At the HSE06-D3(BJ)//r2SCAN+rVV10 level, trimethylindium adsorbed on a full inhibitor layer of butanethiol (bound by BuSH + OH* → C4H9S* + H2O; 3.3 per nm²), less one molecule per cell, on amorphous HfO2 with 6.7 OH/nm² (in-plane cell area 1.19 nm²) (remark: not checked against measurements; one patch of a glass that a learned potential made) shows an adsorption energy for molecular (undissociated) adsorption, negative if favourable of -1.11 eV. At the r2SCAN+rVV10 level, (1,3-cyclohexadiene)(p-cymene)ruthenium adsorbed on a full inhibitor layer of acetylacetone (enol) (bound by Hacac → C5H7O2* + ½ H2; 3.4 per nm²) on clean TiN(100) (in-plane cell area 1.78 nm²) (remark: not checked against measurements; its electronic state is in doubt) shows an adsorption energy for molecular (undissociated) adsorption, negative if favourable of -0.75 eV. According to r2SCAN+rVV10, tris(dimethylamino)silane adsorbed on a full inhibitor layer of butanethiol (bound by BuSH → C4H9S* + ½ H2; 6.1 per nm²) on bare W(110) slab (in-plane cell area 1.48 nm²) (remark: not checked against measurements) has an adsorption energy for molecular (undissociated) adsorption, negative if favourable of -0.45 eV. At the r2SCAN+rVV10 level, TiBr4 adsorbed on a full inhibitor layer of butanethiol (bound by BuSH → C4H9S* + ½ H2; 5.7 per nm²), less one molecule per cell, on bare Ru(0001) slab (in-plane cell area 1.57 nm²) (remark: not checked against measurements; it binds more strongly between the inhibitors; the adsorbed precursor is ionized, so this holds only at about one per cell) shows an adsorption energy for molecular (undissociated) adsorption, negative if favourable of -1.10 eV. According to optB88-vdW//r2SCAN+rVV10, HfCl4 adsorbed on a full inhibitor layer of aniline (bound by aniline → C6H6N* + ½ H2; 3.0 per nm²), less one molecule per cell, on bare Rh(111) slab (in-plane cell area 0.99 nm²) (remark: not checked against measurements; its electronic state is in doubt; r2SCAN+rVV10's magnetism here may be an artefact; the inhibitors move aside, over an unknown barrier) has an adsorption energy for molecular (undissociated) adsorption, negative if favourable of -1.62 eV. At the rev-vdW-DF2//r2SCAN+rVV10 level, dicarbonyl(cyclopentadienyl)cobalt adsorbed on a full inhibitor layer of bis(dimethylamino)dimethylsilane (bound by SiMe2(NMe2)2 + H* → SiC4H12N* + C2H7N; 2.1 per nm²), less one molecule per cell, on amorphous SiO2 with 4.1 OH/nm² (in-plane cell area 1.45 nm²) (remark: not checked against measurements; one patch of a glass that a learned potential made; the reference layer relaxed to a lower form; the slab has a lower form) shows an adsorption energy for molecular (undissociated) adsorption, negative if favourable of -0.59 eV. According to rev-vdW-DF2//r2SCAN+rVV10, dimethylbis(methylcyclopentadienyl)hafnium adsorbed on a full inhibitor layer of aniline (bound by aniline → C6H6N* + ½ H2; 5.4 per nm²) on bare Cu(111) (1.48 nm² cell) (remark: not checked against measurements) has an adsorption energy for molecular (undissociated) adsorption, negative if favourable of -0.46 eV. According to rev-vdW-DF2//r2SCAN+rVV10, Mo(CO)6 adsorbed on a full inhibitor layer of 1,2,4-triazole (bound by triazole → C2H3N3*; 2.6 per nm²), less one molecule per cell, on bare Mo(110) slab (in-plane cell area 1.54 nm²) (remark: not checked against measurements; the adsorbed molecule has taken so much charge that it has all but reacted) has an adsorption energy for molecular (undissociated) adsorption, negative if favourable of -3.72 eV. According to optB88-vdW//r2SCAN+rVV10, H2 adsorbed on a full inhibitor layer of bis(dimethylamino)dimethylsilane (bound by SiMe2(NMe2)2 + H* → SiC4H12N* + C2H7N; 1.9 per nm²) on disordered RuO2 layer on Ru(0001), with 3.8 OH per nm² (a model of ruthenium's native oxide) (in-plane cell area 1.57 nm²) (remark: r2SCAN+rVV10 missed its lab check on layers' densities and losses; its electronic state is in doubt; one patch of a glass that a learned potential made; the reference surface relaxed to a lower form) has an adsorption energy for molecular (undissociated) adsorption, negative if favourable of -0.09 eV. According to r2SCAN+rVV10, trichloro(cyclopentadienyl)hafnium adsorbed on bare Co(0001) slab (in-plane cell area 0.84 nm²) has an adsorption energy for molecular (undissociated) adsorption, negative if favourable of -2.18 eV. At the optB88-vdW//r2SCAN+rVV10 level, tetrakis(dimethylamido)hafnium adsorbed on a full inhibitor layer of butylphosphonic acid (bound by BuPO3H2 → PC4H10O3* + H*; 2.8 per nm²), less one molecule per cell, on wurtzite CoO(0001) with 5.7 bridging OH per nm² (a model of cobalt's native oxide) (1.40 nm² cell) (remark: not checked against measurements; includes a rearrangement of the surface; this method nearly closes the oxide's gap) shows an adsorption energy for molecular (undissociated) adsorption, negative if favourable of -1.60 eV. At the rev-vdW-DF2//r2SCAN+rVV10 level, tricarbonyl(trimethylenemethane)ruthenium adsorbed on a full inhibitor layer of (dimethylamino)trimethylsilane (bound by SiMe3(NMe2) + H* → SiC3H9* + C2H7N; 2.8 per nm²), less one molecule per cell, on ZnO(0001) (wurtzite, hydroxylated, bridging OH 5.6/nm²) (in-plane cell area 1.44 nm²) (remark: not checked against measurements; the polar slab has an unscreened field) shows an adsorption energy for molecular (undissociated) adsorption, negative if favourable of -0.67 eV.